[rev-vdW-DF2//r2SCAN+rVV10] clean Si(001)-2×1 having a lone germanium atom in the subsurface position just under the site, reaction AsH3(g) → AsH2* + H* (dissociative adsorption) at the two atoms of one dimer (bare Si and bare Si), lateral cell area of 2.36 nm² (remark: r2SCAN+rVV10 missed its lab check on barriers): Ea from the adsorbed state = 0.57 eV, TS energy vs. separated reactants = -0.31 eV, barrier for the reverse reaction = 1.98 eV
[HSE06 ΔSCF on r2SCAN geometries] 4H-SiC [P6₃mc], interstitial Cu, 4H polytype, charge +1, atom: C with 4 Si at 1.85 to 1.99 Å and 1 Cu at 1.96 Å, 2.0 Å from the defect (remark: such values missed their lab check): C 1s binding energy shift with respect to the corresponding site in the pristine bulk = 0.87 eV, C 1s binding energy minus its site-averaged value in the defect-free lattice = 0.89 eV
[r2SCAN] 3C polytype of SiC (F-43m) in which bismuth substitutes for 0.926% of the silicon atoms (4.5×10²⁰ dopants per cm³), periodic dopants in charge state q = 0, undoped lattice parameters from r2SCAN, w/o SOC (remark: not checked against measurements): v_doped/v_undoped (band velocity at the Fermi surface, supercell folding corrected) = 0.99, spectral weight of the band crossing EF after unfolding = 99 %, fraction of the band's weight on bismuth at the Fermi surface = 1.9 %, replaced-atom character of the undoped band at the Fermi surface = 0.6 %
[RPBE] isolated Ir adatom on the bare TiC(100) surface, without surface reaction (remark: the same calculation in r2SCAN+rVV10 missed its lab check): energy required to remove the adatom from the surface to vacuum as a free atom = 4.39 eV
[ωB97X-V] the transition state of the gas-phase protolysis WCl6 + CH3OH → W(CH3O)Cl5 + HCl, singlet path: W-Cl distance (breaking bond) = 3.04 Å, Mayer bond index of the breaking W···Cl bond = 0.43, H-O distance (breaking bond) = 1.19 Å, Mayer bond index of the breaking H···O bond = 0.42, forming W–O bond length = 2.04 Å, Mayer bond index for the forming W-O bond = 0.71
[DD-PBE0 on HSE06 geometries] bixbyite In₂O₃ [Ia3̄], Mg dopant on an In site complexed with an In vacancy defect, charge -1, spin 1/2, on the In site with 6 O at a mean 2.18 Å and the In site with 6 O at a mean 2.19 Å, about C1 symmetry, nucleus: In with 6 O at 2.11 to 2.47 Å, 2.47 Å from the atom with the most spin: NQCC of ¹¹⁵In = 289 MHz, spin density integrated over the atom's Voronoi cell = -0.002 electrons
[LAK] intermetallic Mg₂Cu [Fddd], axes labelled so that c > b > a (remark: not checked against measurements): ballistic conductance per unit area across the (001) plane = 0.468 ×10¹⁵ S/m², ballistic conductance per unit area across the (100) plane = 0.581 ×10¹⁵ S/m², ballistic conductance per unit area across the (010) plane = 0.518 ×10¹⁵ S/m², ballistic conductance per unit area across the (110) plane = 0.559 ×10¹⁵ S/m², ballistic conductance per unit area across the (101) plane = 0.575 ×10¹⁵ S/m², ballistic conductance per unit area across the (011) plane = 0.504 ×10¹⁵ S/m²
[transition-state theory with Eckart tunneling on PW6B95-D3(BJ)//ωB97X-D3(BJ)] protolytic elimination of HF from TiF₄ + HCl to form TiClF₃ in the gas phase (remark: the same calculation in ωB97M-V missed its lab check on rates): log10 of the high-pressure-limit rate constant (cm³ molecule⁻¹ s⁻¹) at 100 °C = -20.2, log10 of the high-pressure-limit rate constant (cm³ molecule⁻¹ s⁻¹) at 200 °C = -18.6, log10 of the high-pressure-limit rate constant (cm³ molecule⁻¹ s⁻¹) at 300 °C = -17.5, log10 of the high-pressure-limit rate constant (cm³ molecule⁻¹ s⁻¹) at 400 °C = -16.8
[transition-state theory on ωB97M-V//r2SCAN+rVV10] hydroxylated monoclinic ZrO2(-111), with 4.5 bridging OH per nm², reaction O-H* + MoOF4 → O-MoOF3* + HF, 1.33 nm² cell, gas at 10 Pa (remark: r2SCAN+rVV10 missed its lab check on sticking probabilities; a lower path may exist): log10(k_−1/s⁻¹) for the reverse step at 250 °C = 3.1, log10 of the reaction probability at 250 °C = 0.0
[rev-vdW-DF2] Ni on N's site in free-standing monolayer h-BN (remark: not checked against measurements): formation energy when neutral (from fcc Ni and N2 gas) = 7.45 eV
[PBEsol on HSE06 geometries] alpha-quartz SiO₂ [P3₂21], Al dopant on a Si site complexed with a F dopant on an O site, charge +1, spin 1/2, about C1 symmetry, nucleus: Si with 4 O at 1.60 to 1.63 Å, 3.65 Å from the atom with the most spin (remark: HSE06, which gave the structure, may spread the hole too far; the isotropic part lacks core polarization): ²⁹Si isotropic hyperfine coupling constant = 11.1 MHz, anisotropic HF interaction constant b for ²⁹Si (defined by A∥ = a + 2b) = -0.36 MHz
[rev-vdW-DF2] Ir(C2H4)Cp adsorbed on Ir(211): shortest Ir(adsorbate)–Ir(surface) bond length = 2.65 Å, closest C(ads)–Ir(surf) contact = 2.19 Å, longest Ir-C bond length in the adsorbate = 2.19 Å, length of the longest C-C bond within the adsorbed species = 1.49 Å
[HSE06] indium gallium zinc oxide (InGaZnO₄) [P2/m], Ir dopant on a Ga site, Ga and Zn ordered in rows, charge +3, spin 1/2, about Cs symmetry, nucleus: In with 6 O at 2.12 to 2.31 Å, 3.71 Å from the atom with the most spin, mean of 2 alike (remark: the sign means little, as η is near 1): NQCC of ¹¹⁵In = 169 MHz, asymmetry parameter η = 1
[HSE06] V_O in a-In-Ga-Zn-O (In:Ga:Zn = 3:2:1), O environment 3In + 1Ga, 3-site mean (remark: a learned potential made the glass; probably too shallow; leaves out levels buried in the valence band; some of its traps are shallow in r2SCAN, and may ionise in a larger cell): occupied Kohn–Sham defect level relative to the CBM, q = 0 = -0.81 eV
[ωB97M-V//ωB97X-D3(BJ)] electron-induced heterolysis Mo(O₂CH)₂ → Mo(O₂CH)⁺ + O₂CH⁻ in the gas phase (remark: not checked against measurements): thermodynamic threshold (T = 0 K) = 8.71 eV
[r2SCAN] C [Fd3̄m], substitutional F dopant, overall spin moment 2 μB when the defect charge is -1, 1 μB when it is -2 (remark: one charge would lose its carrier to a band; this method missed its lab check): (-2/-1) defect level above the top of the valence band = 4.57 eV, (-2/-1) defect level below the bottom of the conduction band = -0.21 eV
[r2SCAN+rVV10//rev-vdW-DF2] elementary step CHCHCCHCHC* + * → CHCCHCHC* + CH* on Co(0001) (remark: the same calculation in rev-vdW-DF2 missed its lab check; its magnetic state may differ from rev-vdW-DF2's): activation energy (Ea) relative to the adsorbed reactant state = 1.07 eV
[HSE06] rutile MgF2 [P42/mnm], H on F's site: shortest H–F bond length, q = +2 = 1.11 Å, displacement of H from the lattice site in charge state +2 = 2.12 Å
[CCSD(T)//ωB97X-D3(BJ)] MoO + S⁻ channel of DEA to gaseous MoOS (remark: not checked against measurements; some of this molecule's thresholds have a large triples correction): thermodynamic threshold (T = 0 K) = 2.79 eV
[r2SCAN+rVV10] amorphous Al2SiO5, reaction Si-O + HF → Si-F + H-O of one molecule with one Si-O bond, at one 1.63 Å bond picked as typical, with the attacked Si bonded to 4 O, and the leaving O to 2 Si at an angle of 170° to the bond (remark: this method missed its lab check on reaction energies; a learned potential made the glass; other bonds change too; the search is unsure in glasses with a metal): ΔG_rxn (25 °C, each gas at 1 bar) = 0.43 eV, ΔG_rxn (400 °C, each gas at 1 bar) = 1.04 eV, ΔG_rxn (900 °C, each gas at 1 bar) = 1.83 eV
[HSE06 on r2SCAN geometries] non-crystalline In-Ga oxide of metal composition In:Ga = 1:1, In atom (bonded to 6 O; 2.70 Å from the defect) at interstitial H (charge -1; as a hydroxyl; nearest metals Ga at 2.4 Å, Ga at 2.5 Å, In at 2.7 Å, In at 2.7 Å and Ga at 2.7 Å) (remark: such values missed their lab check, which had only other elements; a learned potential made the glass; metals trap two of the electrons, and in HSE06 such forms are almost never as stable as charge +1; includes a lasting rearrangement of the glass): C_Q(¹¹⁵In) = -385 MHz
[PBE0-D3(BJ) on r2SCAN+rVV10 geometries] glassy Y₂O₃, reaction Y-O + H2O → Y-OH + H-O of one molecule with one Y-O bond, for one 2.49 Å bond chosen as representative, with 5 O around the Y under attack and 4 Y around the leaving O, at 102°, 114° and 115° to the bond (remark: a learned potential made the glass; the molecule falls apart with no barrier; the attacked bond doesn't fully break): computed product-state energy gap of the cell at the Gamma point = 5.74 eV
[r2SCAN+rVV10] single In atom on free-standing monolayer 1H-MoS₂ with a V_MoS6 vacancy complex (one Mo and its six S neighbours missing), as adsorbed: electrons lost by In according to Bader charge analysis = -0.02 e, Hirshfeld magnetic moment of In = 0.03 Bohr magnetons, net magnetic moment (spin) = 1 Bohr magnetons, shortest indium–molybdenum distance = 3.01 Å
[PBEsol] rutile TiO2 with 1 Sc for Ti and 1 Ta for Ti in 16 formula units, lowest arrangement found, stress-free, space group Fmm2, the ideal rutile cell's axes a ≤ b (remark: the same calculation in PBEsol on the r2SCAN+rVV10 structure missed its lab check): optical dielectric constant along the a axis = 6.97, relative permittivity at optical frequencies for E ∥ b = 6.97, optical-frequency dielectric constant for E ∥ c = 8.14
[LDA] monoclinic HfO₂ (P21/c) alloyed with Si and Ce at 6.25% and 6.25% of the metal sites, respectively, fully relaxed, single Hf₂₈Si₂Ce₂O₆₄ SQS (remark: not checked against measurements): average high-frequency dielectric constant ε∞ = 5.02
[PBEsol on r2SCAN+rVV10 geometries] unsupported (100) nanosheet of 8 cation layers taken from the Pbcn polymorph of TiO₂ (isostructural with α-PbO₂), Miller indices referred to a 4.5 × 5.5 × 4.9 Å cell, clean surface (remark: not checked against measurements; these methods wrongly put other TiO2 phases below rutile): formation energy from the bulk rutile polymorph (P42/mnm) = 249.0 meV per cation, energy of the parent bulk crystal relative to bulk rutile (P42/mnm) = -23.0 meV per cation
[PBEsol] monoclinic P21/c Hf₀.₅Zr₀.₅O₂ with 6.25% cation-site Al doping and 1.56% of O sites vacant for charge compensation, coherent with the (001) plane of the polar phase at 0% biaxial strain, in its own most stable orientation, one SQS supercell (Hf₁₅Zr₁₅Al₂O₆₃) (remark: not checked against measurements): shortest axis of the pseudocubic unit cell = 5.014 Å, second-longest pseudocubic lattice parameter = 5.230 Å, largest pseudocubic lattice parameter = 5.264 Å
[ωB97M-V//ωB97X-D3(BJ)] gas-phase abstraction Ru(dmpd)2 + CH3 → Ru(CH3C(CH2)CHC(CH2)CH2)(dmpd) + CH4, dmpd: 2,4-dimethylpentadienyl (remark: this method missed its lab check on activation energies): ΔH‡ (298 K, doublet path, vs. separated reactants) = 42.8 kJ/mol
[r2SCAN+rVV10//rev-vdW-DF2] adsorbed layer of N atoms on Co/Si-terminated CoSi(100), lateral cell area: 1.17 nm² (remark: not checked against measurements; the surface itself rearranges; at best metastable in rev-vdW-DF2; the energy of spin polarization is rev-vdW-DF2's; may be far too high, as forms that rebuild the surface were set aside; the slab's lower magnetic state isn't used): ΔEf per adsorbate at 11.1 nm^-2 vs. N₂(g), mean = -0.03 eV
[r2SCAN] amorphous mixed oxide of indium, gallium and zinc in the atomic proportions 2:3:1, Ga atom (bonded to 4 O; 3.73 Å from the defect) at interstitial H (charge +1; as a hydroxyl; nearest metals Ga at 2.4 Å, In at 2.6 Å, In at 2.9 Å, Zn at 3.0 Å and Ga at 3.1 Å) (remark: not checked against measurements; a learned potential made the glass; includes a lasting rearrangement of the glass; without the cell's charged background, about 0.2 eV higher per unit of positive charge; with the core hole its sign may differ): ΔEB(Ga 1s, initial state) with respect to the pristine-film Ga average = 0.01 eV, Ga 1s binding energy shift without final-state effects, relative to the same atom in the absence of the defect = 0.04 eV
[r2SCAN+rVV10] Ca:Hf₀.₅Zr₀.₅O₂ in the antipolar Pbca phase, 9.38 cation% Ca, with compensating V_O on 4.69% of O sites, fully relaxed, single Zr₁₅Hf₁₄Ca₃O₆₁ SQS: average Bader charge per Ca atom = 1.59 e, average Bader charge per Hf atom = 2.72 e, average Bader charge per Zr atom = 2.68 e, average Bader charge per O atom = -1.36 e
[PBE0-D3(BJ)//ωB97X-D3(BJ)] gas-phase ion-pair formation e⁻ + FeCpH(CO) → FeCp(CO)⁺ + H⁻ + e⁻ (remark: not checked against measurements; a ground state's spin is unsure): thermodynamic threshold (T = 0 K) = 8.58 eV